Calculated properties

[GGA-PBE] KCuSe (space group P63/mmc): magnetization M = 0.0 μ_B/atom
[r²SCAN] Li2VRhAs2 (space group P-4m2): magnetization M = 0.0 μ_B/atom
[HSEsol] RbAuSe2 (space group C2/c): magnetization M = 0.0 μ_B/atom
[r²SCAN] CaPbO3 (calcium metaplumbate) (space group Pnma): magnetization M = 0.0 μ_B/atom